First-principles data

## gaseous SnCl2(OtBu), name: (tert-butoxo)dichlorotin
r²SCAN-D4//ωB97X-D3(BJ) results
remark: not checked against measurements; the ion is at best metastable
AIE: 8.04 eV

## amorphous InGaZnO4, O atom (bonded to 2 In and 1 Ga; 3.77 Å from the defect) at interstitial H (charge -1; as H on metal; nearest metals In at 1.7 Å, Ga at 1.9 Å, Ga at 2.9 Å, In at 3.4 Å and In at 3.5 Å)
HSE06 on r²SCAN geometries results
remark: such values missed their lab check; a learned potential made the glass; usually not the lowest form at this charge
C_Q(¹⁷O): 6.46 MHz

## Mo3Si (Pm-3n)
PBEsol + non-self-consistent spin-orbit coupling on rescaled r²SCAN geometries results
remark: not checked against measurements
bulk Sharvin conductance per unit area in the [1-10] direction at 300 K: 0.763 ×10¹⁵ S/m²

## beta-Si3N4 (P63/m), Ge on Si's site next to O on N's site, charge +1, on the N site with 3 Si at 1.73 Å, atom: Ge with 3 N at 1.79 Å and 1 O at 1.93 Å, part of the defect
HSE06 ΔSCF on r²SCAN geometries results
remark: such values missed their lab check
Ge 2p core-level binding energy shift relative to substitutional Ge on the Si site in charge state 0: 1.31 eV

## Mg-doped rutile TiO2 with 1 Mg replacing Ti and 1 O vacancy per 8 formula units, energetically most favorable arrangement found, stress-free monoclinic cell (Cm)
DD-PBE0 on r²SCAN+rVV10 geometries results
remark: not checked against measurements
computed electronic band gap: 3.65 eV

## gas-phase dissociation SiMe2(OSiH3) → SiMe2 + SiH3O
B2GP-PLYP-D3(BJ)//ωB97X-D3(BJ) results
remark: not checked against measurements
bond strength (BDE, 0 K): 4.67 eV

## single Mo adatom on Mo(110), with half a layer of O in threefold hollows (2×1)
r²SCAN+rVV10 results
remark: the adatom is metastable, as it's lower once it enters or rearranges the surface
shortest distance to an O atom at the most stable adsorption site: 1.89 Å
adatom z coordinate at its ground-state site, with the clean surface's topmost atom at z = 0: 0.69 Å
net Bader charge at the lowest-energy adsorption site: 0.95 e
absolute value of the Hirshfeld-projected spin moment on the adatom, most stable site: 0.00 μ_B

## the gas-phase reaction AsH2(OEt) → AsH3 + MeCHO
transition-state theory on CCSD(T)//PBE0-D3(BJ) results
remark: not checked against measurements
log10 k∞ (s⁻¹) at 200 °C: -18.8
log10 k∞ (s⁻¹) at 300 °C: -13.1
log10 k∞ (s⁻¹) at 400 °C: -9.1

## the gas-phase reaction Al(CH3CH(CH3)O)(CH3)2 + Si(OCH3)(OSiH3)3 → Al(OSi(OSiH3)3)(CH3)2 + CH3CH(CH3)OCH3, second reactant: a molecular model of a methoxy group; surface modeled: silica
PW6B95-D3(BJ)//ωB97X-D3(BJ) results
remark: not checked against measurements; the new group bends back onto the metal, which a surface may not allow
ΔrH(298 K): -51.4 kJ/mol

## bare, unpassivated (10-10) AlN, surface Al atom (bonded to 4 N; 0.8 Å below the surface's top heavy atom; one of 6 alike)
r²SCAN ΔSCF on r²SCAN+rVV10 geometries results
remark: its lab check passed, but had no case like this; its calibration, in a metal, may not carry over
Al 2p3/2 BE (vs. E_vac, one-point calibration to experiment): 77.14 eV

## amorphous In-Ga-O with In:Ga = 1:5, O atom (bonded to 3 Ga at 1.87 to 1.98 Å) (the lower in coupling of 2 such), sample 1, generated by quenching, no defect introduced
LAK on r²SCAN geometries results
remark: such values missed their lab check; a learned potential made the glass
C_Q(¹⁷O): 6.03 MHz

## H* on clean TiC(100), areal density of adsorbates: 0.82 nm⁻²
r²SCAN+rVV10 results
surface preparation energy (distortion to the adsorption geometry): 0.12 eV
ΔE_int of the deformed adsorbate and slab: -2.97 eV
nonlocal correlation contribution to the adsorption energy (dispersion): -0.03 eV
change in vibrational zero-point energy (ZPE) due to adsorption: 0.18 eV
highest harmonic vibrational frequency of the adsorbate: 2726 cm⁻¹

## O vacancy holding one H in amorphous In-Zn oxide (In:Zn = 1:3)
DD-PBE0 results
remark: a learned potential made the glass; not checked against measurements; in r2SCAN it would probably ionise first at some sites
SD over sites of the lowest one-hop barrier from H on a metal to a hydroxyl, charge state +1: 0.29 eV

## Cl-covered Si(001)-2×1, strained by +3.0% in its plane, reaction GeH4(g) + Cl* → H* + GeH3Cl(g) (exchange with a surface group; the two bonds swap partners) at a surface Si atom, 2.51 nm² cell
ωB97M-V//r²SCAN+rVV10 with a CCSD(T) cluster correction results
remark: not checked against measurements
energy barrier measured from the adsorbed state: 1.62 eV
transition-state energy relative to the separated reactants: 1.48 eV
reverse activation energy from the adsorbed products: 1.53 eV
overall energy barrier including desorption (largest rise from any state to a later one): 1.62 eV

## dissociative electron attachment to gas-phase Rh(CO)2(NO) producing Rh(CO)(NO)⁻ and CO
ωB97M-V//ωB97X-D3(BJ) results
remark: not checked against measurements; spin-contaminated
minimum energy thermochemically required for the reaction at 0 K: -0.10 eV

## GaN, F interstitial, charge +1, atom: Ga with 4 N at 1.88 to 2.44 Å and 1 F at 1.92 Å, 1.9 Å from the defect
HSE06 ΔSCF on r²SCAN geometries results
remark: such values missed their lab check, which had only other elements
EB(Ga 2p) − EB(Ga 2p, perfect crystal): 0.94 eV

## TiI4* dissociation into TiI3* and I* on the Si-terminated C49-TiSi2(021) surface (a < c < b)
r²SCAN+rVV10//rev-vdW-DF2 results
remark: this method puts whole depositions too far uphill; the surface itself rearranges
reaction energy with each species adsorbed separately: -0.62 eV

## gas-phase reaction BCl2(acac) → BCl(acac) + Cl, acac: acetylacetonato
PBE0-D3(BJ) results
remark: not checked against measurements
BDE at 298 K: 319.5 kJ/mol
reaction entropy at 298 K and 1 bar: 134 J/(mol K)

## Al3Ti (I4/mmm), D0₂₂ phase
GGA-PBEsol results
remark: not checked against measurements
Schottky defect formation energy per formula unit, non-interacting defects: 8.57 eV
antisite pair formation energy (non-interacting defects): 2.54 eV
EFP(Al) for a non-interacting vacancy and interstitial: 4.70 eV
EFP(Ti) for a non-interacting vacancy and interstitial: 6.07 eV

## heavily doped Ge (Fd-3m) with P substituting for 1.85% of the host atoms (8.1×10²⁰ cm⁻³), periodically doped with neutral impurities, r2SCAN cell parameters from before doping, excluding SOC, CB edge read at the L point
HSE06 on r²SCAN geometries results
remark: not checked against measurements; the band edge that is followed isn't the host's outermost in this method
computed band gap Eg of the undoped host: 0.752 eV

## Ir(111) with a quarter monolayer of O adsorbed at fcc hollows in a (2×2) pattern, surface Ir atom (bonded to H and 9 Ir, and to Si of the adsorbate; 1.1 Å below the adsorbate-free surface's top heavy atom; one of 4 alike) beside reacted Si2H6 (split into HOSi (with O from the slab, on Ir), 4 × H (on Ir) and SiH (on Ir and O)), adsorbed at an areal density of 0.98/nm²
r²SCAN+rVV10 results
remark: other products may be lower
Ir-H bond distance: 1.59 Å
lower end of the Ir–Ir bond-length range: 2.70 Å
max. Ir-Ir bond distance: 2.84 Å
length of the Ir-Si bond to the adsorbed species: 2.36 Å

## single Mo atom on freestanding pristine monolayer 1T-SnS2, transition state for permeation through the layer
r²SCAN+rVV10 results
distortion energy of the sheet: 6.67 eV

## bare Ru(0001), reaction Ru(dmbd)(CO)3 → C9H9O3Ru* + H* (by C-H scission; Ru(dmbd)(CO)3 = tricarbonyl(2,3-dimethylbutadiene)ruthenium) at a full inhibitor layer of acetylacetone (enol) (bound by Hacac → C5H7O2* + ½ H2; 2.5 per nm²), 1.57 nm² cell, gas at 10 Pa
transition-state theory on r²SCAN+rVV10 results
remark: not checked against measurements; an unconfirmed saddle; its electronic state is in doubt; with estimated vibrations
Arrhenius activation energy Ea with the adsorbed state as initial state, T = 250 °C: 1.72 eV
log10 of the prefactor of the reaction from the adsorbed state in s⁻¹ at 250 °C: 11.7
log10 of the surface reaction rate constant relative to the adsorbed state, k in s⁻¹, T = 250 °C: -4.8
base-10 logarithm of the reactive sticking coefficient, 250 °C: -16.7

## Nb (Im-3m), interstitial O at the coherent twin boundary on (112), after sliding sideways from the ideal structure
RPBE on r²SCAN geometries results
remark: not checked against measurements; may be too low, as whole planes slid; may not be converged with the cell's size
defect–fault interaction energy at the energetically preferred fault site, negative if attractive: 0.148 eV